r²SCAN+rVV10 run on AlSb (aluminum antimonide) (space group F-43m, No. 216), Ir-for-Al substitution finished: minimum Ir–Sb interatomic distance in charge state -1 = 2.56 Å, magnitude of the Ir displacement from its lattice site for defect charge -1 = 0.21 Å